First-principles data

SiSeS (Ima2); r2SCAN+rVV10 shifted to the HSE06 gap; direct absorption onset at α = 1 μm⁻¹: 3.90 eV; calculated onset energy in excess of the band gap E_g: 0.70 eV; direct absorption onset at α = 10 μm⁻¹: 4.46 eV; coefficient of direct absorption for 589 nm light: 0.00 per μm; ideal solar conversion efficiency of a 0.5 micron thick PV cell without phonon-assisted absorption: 0.3 %
Rb₂TcBr₄Cl₂ (I4/mmm, #139); r2SCAN+rVV10; hole effective mass in the ab plane: 1.0 mₑ; hole effective mass along [001]: 6.2 mₑ
TlCd2InCl6 (C2/c); r2SCAN+rVV10; E_above_hull: 83 meV/atom; cohesion energy: 2.80 eV per atom; crystal density: 4.49 g cm⁻³; heat of formation with spin-orbit effects included: -1.220 eV per atom
Sr₄Ag₃Al (Pmm2, #25); DFT (r2SCAN); single-crystal elastic constant C11: 33.2 GPa; single-crystal elastic constant C12: 26.6 GPa; single-crystal elastic constant C13: 21.5 GPa; single-crystal elastic constant C22: 43.4 GPa; single-crystal elastic constant C23: 26.6 GPa; single-crystal elastic constant C33: 34.9 GPa
C₂₁H₁₄F₂OS (P2₁, #4); r2SCAN+rVV10; volume per atom: 9.9 A^3/atom
NaCl-type barium monoselenide; r2SCAN+rVV10; hydrostatic pressure coefficient of the energy gap: -38.3 meV/GPa; calculated V(dE_g/dV): 1.56 eV; calculated direct band gap deformation potential ∂E_g,dir/∂ln V: 2.01 eV; bulk modulus of elasticity: 40.7 GPa [lab value: bulk modulus = 39.6 GPa (298 K, isothermal)]
Tl4SeS2 (Cmcm); r2SCAN+rVV10; volume per atom: 29.3 A^3/atom
La₂Ge₂Bi (P4/mbm, #127); r2SCAN+rVV10; average interband dielectric loss factor ε″ over the 800–2500 nm band: 35